Calculated properties

Sc₄Fe₃In₁₆ in P4/mmm by r2SCAN -> mean Sc Bader volume 13.8 Å3, mean Fe Bader volume 15.2 Å3, mean In Bader volume 25.2 Å3
Sr₂PtCu in P2₁/m by r2SCAN -> mean Sr Bader volume 21.5 Å3, mean Pt Bader volume 37.5 Å3, mean Cu Bader volume 28.0 Å3
RhPd₃Si₂ in Pmc2₁ by r2SCAN -> mean Rh Bader volume 16.1 Å3, mean Pd Bader volume 15.6 Å3, mean Si Bader volume 10.2 Å3
Sc₃MnPd₁₂ in P4/mmm by r2SCAN -> mean Sc Bader volume 9.8 Å3, mean Mn Bader volume 11.1 Å3, mean Pd Bader volume 17.3 Å3
LaAu₂Ge₂ in P4/nmm by r2SCAN -> mean La Bader volume 22.5 Å3, mean Au Bader volume 23.7 Å3, mean Ge Bader volume 17.8 Å3
BaAgN in C2/m by r2SCAN+rVV10 -> mean Ag Bader volume 26.9 Å3, mean Ba Bader volume 27.4 Å3, mean N Bader volume 15.6 Å3
VMoCrMn in F4̄3m by r2SCAN -> mean V Bader volume 10.6 Å3, mean Mo Bader volume 16.5 Å3, mean Cr Bader volume 12.2 Å3, mean Mn Bader volume 13.2 Å3
Ba₂NiSi₃ in Fmmm by r2SCAN -> mean Ba Bader volume 27.2 Å3, mean Ni Bader volume 20.0 Å3, mean Si Bader volume 24.6 Å3
Zr₄SnSi in P4/mcc by r2SCAN -> mean Zr Bader volume 19.3 Å3, mean Sn Bader volume 26.9 Å3, mean Si Bader volume 22.8 Å3
MgPd2Zn2 in P4/mbm by r2SCAN -> mean Mg Bader volume 7.1 Å3, mean Pd Bader volume 21.1 Å3, mean Zn Bader volume 14.0 Å3
LaRu₃Ga₂ in P6/mmm by r2SCAN -> mean La Bader volume 20.8 Å3, mean Ru Bader volume 19.2 Å3, mean Ga Bader volume 13.7 Å3
C₁₄H₃₀CoN₂O₁₆ in P1̄ by r2SCAN+U+rVV10 -> mean N Bader volume 10.1 Å3, mean H Bader volume 3.1 Å3, mean Co Bader volume 9.5 Å3, mean C Bader volume 7.8 Å3, mean O Bader volume 16.5 Å3
VCr4Ir5 in P4/mmm by r2SCAN -> mean V Bader volume 8.9 Å3, mean Cr Bader volume 9.6 Å3, mean Ir Bader volume 17.8 Å3
Sr3SnGe3 in Cmcm by r2SCAN -> mean Sr Bader volume 20.9 Å3, mean Sn Bader volume 35.6 Å3, mean Ge Bader volume 32.6 Å3
WMo2Te4Se2 in P3m1 by r2SCAN+rVV10 -> mean W Bader volume 16.4 Å3, mean Mo Bader volume 15.2 Å3, mean Te Bader volume 30.0 Å3, mean Se Bader volume 27.4 Å3
CuTa₂S₄ in P3m1 by r2SCAN+rVV10 -> mean Cu Bader volume 12.7 Å3, mean Ta Bader volume 13.0 Å3, mean S Bader volume 21.1 Å3